Ga$_{5}$PtRh$_{4}$ [P4/mmm] was studied in DFT-r2SCAN, where its electronic density of states N(E$_{F}$) with SO coupling equals 0.34 per eV per atom.
Within DFT-r2SCAN, MnCu4Zn [C2/m] is found to have an absolute value of eQV_zz/h at the zinc nucleus of 2.65 MHz and a frequency of the uppermost Zn NQR line of 0.764 MHz.
HfTa2 [P63/mmc] was studied in DFT-r2SCAN, where its interband imaginary permittivity ε″ at 3 eV equals 23 and its interband imaginary permittivity ε″ at 5 eV equals 7.8.
As$_{4}$GeSr$_{3}$ [Pnma] was studied in r²SCAN+rVV10 shifted to the HSE06 gap, where its refractive index for 589 nm light polarised parallel to the a-axis equals 4.27, its refractive index n$_{b}$ at 589 nm equals 3.72 and its index of refraction along c at a wavelength of 589 nm equals 4.10.
Within r²SCAN+rVV10, BaSSeSr [R3m] is found to have an elastic modulus c$_{11}$ of 81.1 GPa, an elastic modulus c$_{12}$ of 24.7 GPa, an elastic modulus c$_{13}$ of 33.0 GPa, an elastic modulus c$_{33}$ of 75.2 GPa, an elastic modulus c$_{44}$ of 37.6 GPa and an elastic modulus c$_{14}$ of 11.8 GPa.
Within r²SCAN+rVV10, Cs$_{6}$P$_{4}$Ta [P6$_{3}$mc] is found to have a Ta magnetic moment of -0.06 μB.
Within r²SCAN+U, F$_{7}$Sr$_{2}$V [P2$_{1}$/c] is found to have an electron effective mass along b of 23 m_0 and an electron effective mass along a direction 6° from the reciprocal axis c* of 40 m_0.
Within DFT-r2SCAN, Al$_{2}$Pt$_{2}$Y [P4/nmm] is found to have a ratio of absorption cross-section to particle volume for a small sphere suspended in water at wavelengths of 400 to 700 nm of 26 μm²/μm³ and a ratio of absorption cross-section to particle volume for a small sphere suspended in water at wavelengths of 700 to 1350 nm of 5.1 μm²/μm³.
Within DFT-r2SCAN, Al$_{5}$PRu$_{6}$ [Immm] is found to have a minimum Ru–P interatomic distance of 2.47 Å and a minimum Ru–Al interatomic distance of 2.53 Å.
Al$_{3}$N$_{3}$Sc$_{2}$Ti$_{4}$ [C2/c] was studied in DFT-r2SCAN, where its electron occupation of the 2p subshell per nitrogen atom equals 4.1 and its nitrogen 2p band centre (filled states only, Fermi level at zero) equals -5.21 eV.
Within DFT-r2SCAN, Cs$_{3}$K$_{2}$O$_{6}$U [C2/m] is found to have an electronic density of states N(E$_{F}$) with SO coupling of 0.47 per eV per atom.
AgBr$_{6}$V [R-3] was studied in r²SCAN+rVV10, where its conduction-band effective mass parallel to the ab plane equals 0.79 m_0 and its electron effective mass along c equals 2.4 m_0.